[HSE06] ordered Ca₂Pd₂Mg₀.₅Zn₀.₅ (space group C2/m): cell volume per atom = 22.4 Å³ per atom
[r2SCAN] ordered GeS₀.₅Te₀.₅ (space group Cm), (001)-plane biaxial strain: +1% (remark: doubtful: it relaxed to a cell whose proportions differ from the given one's by over 8%): cell volume per atom = 25.3 Å³ per atom